When the initial uptake of bis(ethylcyclopentadienyl)ruthenium after the inhibitor butanethiol (100 Pa; a layer with a one-molecule gap in each cell wherever it stays) on bare Cu(111) against SiOCH (modelled by methylated amorphous SiO₂ with 2.8 Si-CH₃ and 1.4 OH per nm²) (10 Pa precursor partial pressure) is calculated with transition-state theory on optB88-vdW//r2SCAN+rVV10 (no better than guessing on published processes) (remark: r2SCAN+rVV10 missed its lab check on sticking probabilities; first steps on ideal surfaces, not a film's selectivity; one patch of a glass that a learned potential made; the slab may have a lower form; this approach missed its lab check on selectivity; uptake on Cu(111) may be too high; uptake on SiOCH may be too high), the log10 of the Cu(111)/SiOCH uptake rate ratio at 250 °C is -4.0.